Calculated properties

formula, space group, system, method, remark, result
O6Sr3W, P21/c, -, DFT-r2SCAN, -, vibrational free energy at 50 K 56 meV/atom; vibrational free energy at 100 K 53 meV/atom; vibrational free energy at 200 K 40 meV/atom; vibrational free energy at 298 K 19 meV/atom; vibrational free energy at 600 K -84 meV/atom; vibrational free energy at 1000 K -278 meV/atom
AsBa2GaSn, P21/m, free holes, HSE06+SOC, -, thermopower at 900 K for a doping level of 1e+18 cm⁻³ 50 uV/K; thermopower at 900 K for a doping level of 1e+19 cm⁻³ 85 uV/K; thermopower at 900 K for a doping level of 1e+20 cm⁻³ 138 uV/K; thermopower at 900 K for a doping level of 1e+21 cm⁻³ 43 uV/K
CrN2Sc, R-3m, temp. 600 K, DFT-r2SCAN, -, wavenumber below which modes carry 50% of the heat in a polycrystal with 100 nm grains 190 1/cm; wavenumber below which modes carry 90% of the heat in a polycrystal with 100 nm grains 395 1/cm
CdPd3O4, Pm-3n, electrons, r²SCAN+SOC, "The undoped crystal's own electrons and holes change the coefficient by 10 μV/K or more up to 10²¹ per cm³ at 300 K, up to 10²¹ at 600 K and up to 10²¹ at 900 K, and the second set's often at heavier doping and lower temperature too. Those values, of which some even have their sign reversed, hang on the overlap, and on giving electrons and holes the same relaxation time. r2SCAN can close a real gap", thermopower at 900 K for a doping level of 1e+18 cm⁻³ 24 uV/K; thermopower at 900 K for a doping level of 1e+19 cm⁻³ 24 uV/K; thermopower at 900 K for a doping level of 1e+20 cm⁻³ 17 uV/K; thermopower at 900 K for a doping level of 1e+21 cm⁻³ -40 uV/K
BiO3Sr, P21/c, -, HSE06+SOC, -, "thermopower S (undoped, best-conducting direction, 600 K) -357 uV/K; thermopower S (undoped, best-conducting direction, 900 K) -260 uV/K; zero-doping Seebeck coefficient at 600 K in the second most conductive principal direction -58 uV/K; zero-doping Seebeck coefficient at 900 K in the second most conductive principal direction -61 uV/K; Seebeck coeff. (intrinsic, 3rd most conductive direction, 600 K) -579 uV/K; Seebeck coeff. (intrinsic, 3rd most conductive direction, 900 K) -333 uV/K"
alpha-ZnP2, P43212, -, DFT-r2SCAN, -, max. longitudinal piezo coefficient e 0.00 C/m2; largest longitudinal piezoelectric modulus d 0.0 pC/N; max. shear d coefficient 0.2 pC/N; hydrostatic piezoelectric strain coefficient (magnitude) 0.0 pC/N; highest longitudinal piezoelectric coefficient g 0.0 mV m/N; highest electromechanical coupling constant K² (thickness mode) 0.0 %
ClEuF, P4/nmm, -, DFT-r2SCAN, -, √⟨u²⟩ per Cartesian component for Eu at 0 K 0.036 angstrom; √⟨u²⟩ per Cartesian component for Cl at 0 K 0.057 angstrom; √⟨u²⟩ per Cartesian component for F at 0 K 0.062 angstrom
C3OTi4, R-3m, -, DFT-r2SCAN, -, Tc (μ* = 0.10) 9.6 K; Tc (μ* = 0.16) 4.2 K
NaCuTe, P4/nmm, -, HSE06+SOC, -, intrinsic electrical conductivity in the a direction divided by the relaxation time at 900 K 0.00042 ×10¹⁸ per Ω m s; undoped electrical conductivity over relaxation time along the c axis at 900 K 0.00034 ×10¹⁸ per Ω m s
trirutile-type NiO6Sb2, -, -, r²SCAN+U and HSE06, -, electronic contribution to the dielectric constant 4.09; vibrational part of the static dielectric constant 5.85; optical index n 2.02; linear birefringence 0.100; below-bandgap Fresnel reflectance 0.114; αe 12.2 Å³ per formula unit
CuMnS4V, Imma, temp. 600 K, DFT-r2SCAN, "metallic, and in good metals electrons carry most of the heat; the lattice part leaves out scattering by electrons, so may be too high", lattice contribution to the thermal conductivity parallel to a 3.0 W/m-K; κL along b 3.1 W/m-K; phonon thermal conductivity parallel to c 3.6 W/m-K
AuNb(PO4)2, C2/m, -, DFT-r2SCAN, -, average electronic permittivity εel 3.34